Simulation summary

r²SCAN predicts that the (001) facet of rubidium tetrahydridoborate (P4₂/nmc) has a surface formation energy of 0.12 J/m2.

r²SCAN predicts that the (101) facet of N₄NiTi₃ (P2₁/m) has a surface formation energy of 1.26 J/m2.

r²SCAN gives the (201) facet of ordered K₀.₅Na₀.₅RuO₃ (P4/mmm) (remark: may be polar) a surface formation energy of 0.91 J/m2.

r²SCAN gives the (110) facet of CoPd₁₄Th₄Y (C2/m) a surface formation energy of 1.56 J/m2.

r²SCAN gives the (11-2) facet of B₆LiNa₅O₁₂ (C2) a surface formation energy of 0.32 J/m2.

r2SCAN+rVV10 gives the (011) facet of As₂CuF₁₂O₈S₄ (P2₁/c) a surface formation energy of 0.15 J/m2.

r2SCAN+rVV10 predicts that the (100) surface of Mn2TiGe (Fm-3m) has a surface formation energy of 1.77 J/m2.

r2SCAN+rVV10 predicts that the (001) facet of Br₂Cl₄STc₂ (C2/m) has a surface formation energy of 0.14 J/m2.

r²SCAN predicts that the (100) facet of MnO₈Tc₃ (P2) has a surface formation energy of 1.65 J/m2.

r²SCAN gives the (10-11) facet of PtSc₃Zn₂ (P-3m1) a surface formation energy of 1.42 J/m2.

r²SCAN predicts that the (001) facet of Co₂SiZn (P4/mmm) has a surface formation energy of 2.02 J/m2.

r²SCAN gives the (013) facet of Au₂PdV₂ (Immm) a surface formation energy of 1.70 J/m2.

r²SCAN predicts that the (110) facet of ordered Mg₀.₅Zn₀.₅Te (I-42d) has a surface formation energy of 0.34 J/m2.

r²SCAN predicts that the (121) facet of AlFe₂₄Si₁₇Ti₆ (Immm) (spin-unpolarized) has a surface formation energy of 3.02 J/m2.

r2SCAN+rVV10 gives the (100) facet of perovskite barium zirconium trisulfide a surface formation energy of 0.73 J/m2.

r2SCAN+rVV10 gives the (210) facet of Bi₂Sn₃Te₃ (Pm-3m) a surface formation energy of 0.46 J/m2.